Simulation summary

Q: What does DFT-HSE06 give for Cr on C's site in 4H-SiC (P63mc) (4H polytype, quasi-cubic (k) C site, charge +1, 3 unpaired electrons, Cr relaxed off the site, like an interstitial beside a vacancy) (remark: from a small supercell, whose images affect the defect strongly)?
A: The distance r(Cr–C) to the nearest C (counting atoms neighbouring Cr or its initial position) is 2.12 Å, the Cr–C stretching force constant for the nearest C among the neighbors of Cr and of its initial site is 6.9 eV/Å², the length of each of the 2nd through 3rd shortest Cr–C contacts, counting neighbors of Cr and of its unrelaxed position is 2.15 Å, the longitudinal force constant between Cr and each of the 2nd to 3rd nearest C atoms neighboring it or its starting site is 5.7 eV/Å², the distance r(Cr–Si) to the 2 nearest Si atoms adjacent to Cr or to its site before relaxation is 2.18 Å and the longitudinal force constant between Cr and each of the 2 nearest Si atoms neighboring it or its starting site is 14.5 eV/Å².